Simulation summary

| compound | case | method | remark | log₁₀(P_gas/1 bar) at T = 25 °C | log₁₀(P_gas/1 bar) at T = 100 °C | log₁₀(P_gas/1 bar) at T = 400 °C |
|---|---|---|---|---|---|---|
| an extra O atom in amorphous Mo36Si18N46 | mean over cells, most stable site half filled in equilibrium with ideal triplet O2 gas | r2SCAN | not checked against measurements; a most stable site has a host atom moved to another place, and a lower one may have been missed; a learned potential made the glass | -108.8 | -85.0 | -42.9 |
| additional O atom in a-Ta50Si20N30 | mean over configurations, site fraction ½ on the most stable site, ideal triplet O2 gas reservoir | RPBE on rescaled r2SCAN geometries | not checked against measurements; a most stable site has a host atom moved to another place, and a lower one may have been missed; the glass itself settled at a site, which makes this unsure; a site's energy may be too low, if the glass itself settled; a learned potential made the glass | -92.9 | -72.3 | -35.9 |
| additional N atom in a-W2C | average over simulation cells, lowest-energy site half occupied, in equilibrium with N2 treated as an ideal gas | r2SCAN | not checked against measurements; a most stable site has a host atom moved to another place, and a lower one may have been missed; a learned potential made the glass | -30.8 | -22.7 | -8.5 |
| additional S atom in a-Ti37Al27C36 | mean over configurations, site fraction ½ on the most stable site, ideal triplet S2 gas reservoir | PBEsol on rescaled r2SCAN geometries | not checked against measurements; a site's energy may be too low, if the glass itself settled; a cell of the glass isn't fully settled; a most stable site has a host atom moved to another place, and a lower one may have been missed; the glass itself settled at a site, which makes this unsure; a learned potential made the glass | -72.6 | -56.0 | -26.7 |